Q: What does r²SCAN give for YCuSi in P63/mmc, hexagonal?
A: The square root of the c-axis mean-square displacement (MSD) of Y at 298 K is 0.077 angstrom, the root mean square atomic displacement (Y, ⊥ c, 298 K) is 0.079 angstrom, the square root of the c-axis mean-square displacement (MSD) of Cu at 298 K is 0.111 angstrom, the root mean square atomic displacement (Cu, ⊥ c, 298 K) is 0.073 angstrom, the square root of the c-axis mean-square displacement (MSD) of Si at 298 K is 0.096 angstrom and the root mean square atomic displacement (Si, ⊥ c, 298 K) is 0.070 angstrom.

Q: What does r²SCAN+U give for aeschynite-type YCrWO6?
A: The r.m.s. amplitude of vibration of tungsten parallel to the a axis at 298 K is 0.050 angstrom, the b-axis RMS displacement of W at 298 K is 0.052 angstrom, the square root of the c-axis mean-square displacement (MSD) of W at 298 K is 0.049 angstrom, the r.m.s. amplitude of vibration of oxygen parallel to the a axis at 298 K is 0.071 angstrom, the b-axis RMS displacement of O at 298 K is 0.071 angstrom and the square root of the c-axis mean-square displacement (MSD) of O at 298 K is 0.068 angstrom.

Q: What does r²SCAN+rVV10 give for Cu2MgSnTe4 in I-42m, tetragonal?
A: The square root of the c-axis mean-square displacement (MSD) of Cu at 298 K is 0.145 angstrom, the root mean square atomic displacement (Cu, ⊥ c, 298 K) is 0.140 angstrom, the square root of the c-axis mean-square displacement (MSD) of Mg at 298 K is 0.134 angstrom, the root mean square atomic displacement (Mg, ⊥ c, 298 K) is 0.133 angstrom, the square root of the c-axis mean-square displacement (MSD) of Sn at 298 K is 0.105 angstrom and the root mean square atomic displacement (Sn, ⊥ c, 298 K) is 0.117 angstrom.

Task: estimate the r²SCAN result for chalcopyrite BeGeP2.
Answer: square root of the c-axis mean-square displacement (MSD) of Be at 298 K 0.087 angstrom, root mean square atomic displacement (Be, ⊥ c, 298 K) 0.086 angstrom, square root of the c-axis mean-square displacement (MSD) of Ge at 298 K 0.073 angstrom, root mean square atomic displacement (Ge, ⊥ c, 298 K) 0.073 angstrom, square root of the c-axis mean-square displacement (MSD) of P at 298 K 0.074 angstrom and root mean square atomic displacement (P, ⊥ c, 298 K) 0.074 angstrom

Task: estimate the r²SCAN result for Fe6GaGe in P4/mmm, tetragonal.
Answer: square root of the c-axis mean-square displacement (MSD) of Fe at 298 K 0.070 angstrom, root mean square atomic displacement (Fe, ⊥ c, 298 K) 0.070 angstrom, square root of the c-axis mean-square displacement (MSD) of Ga at 298 K 0.068 angstrom, root mean square atomic displacement (Ga, ⊥ c, 298 K) 0.069 angstrom, square root of the c-axis mean-square displacement (MSD) of Ge at 298 K 0.069 angstrom and root mean square atomic displacement (Ge, ⊥ c, 298 K) 0.068 angstrom

Task: estimate the r²SCAN+U result for Y2NiB4O10 in P21/c, monoclinic.
Answer: r.m.s. amplitude of vibration of yttrium parallel to the a axis at 298 K 0.060 angstrom, b-axis RMS displacement of Y at 298 K 0.056 angstrom, square root of the c-axis mean-square displacement (MSD) of Y at 298 K 0.053 angstrom, r.m.s. amplitude of vibration of nickel parallel to the a axis at 298 K 0.056 angstrom, b-axis RMS displacement of Ni at 298 K 0.066 angstrom and square root of the c-axis mean-square displacement (MSD) of Ni at 298 K 0.054 angstrom

Task: estimate the r²SCAN+rVV10 result for Y2Te2S in Ibam.
Answer: r.m.s. amplitude of vibration of yttrium parallel to the a axis at 298 K 0.099 angstrom, b-axis RMS displacement of Y at 298 K 0.090 angstrom, square root of the c-axis mean-square displacement (MSD) of Y at 298 K 0.118 angstrom, r.m.s. amplitude of vibration of tellurium parallel to the a axis at 298 K 0.099 angstrom, b-axis RMS displacement of Te at 298 K 0.085 angstrom and square root of the c-axis mean-square displacement (MSD) of Te at 298 K 0.119 angstrom

Q: What does r²SCAN+rVV10 give for ordered AgGa0.5Al0.5Te2 in I-4, tetragonal?
A: The square root of the c-axis mean-square displacement (MSD) of Ag at 298 K is 0.173 angstrom, the root mean square atomic displacement (Ag, ⊥ c, 298 K) is 0.171 angstrom, the square root of the c-axis mean-square displacement (MSD) of Ga at 298 K is 0.120 angstrom, the root mean square atomic displacement (Ga, ⊥ c, 298 K) is 0.123 angstrom, the square root of the c-axis mean-square displacement (MSD) of Al at 298 K is 0.118 angstrom and the root mean square atomic displacement (Al, ⊥ c, 298 K) is 0.121 angstrom.